Q: What does r2SCAN+rVV10 give for a Ge atom (in GeH3; bonded to 3 H, and to 2 Ni of the surface) of reacted GeH4 (split into GeH3 (on Ni) and H (on Ni)) on clean NiAl(110) surface (coverage 1.08 per nm²) (remark: other products may be lower)?
A: The shortest Ge–H bond length is 1.54 Å, the maximum bond distance r_max(Ge–H) is 1.74 Å, the shortest Ge–Ni bond length to the surface is 2.37 Å, the largest Ge(adsorbate)–Ni(surface) bond distance is 2.43 Å and the vertical distance above the highest heavy atom of the adsorbate-free surface is 1.9 Å.